Calculated properties

La3Rh2Ge3 (space group Cmcm) / r²SCAN / CIE L*: 75 / a* coordinate in CIELAB color space: 0.00 / CIELAB b*: 1 / colour coordinate C* (CIELAB): 1
C4H7Cl3O (space group P2_1/c) / r2SCAN+rVV10 / m_h at 13° to [100]: 2.4 m_e / hole effective mass at 13 degrees from the direction perpendicular to the ab plane: 14 m_e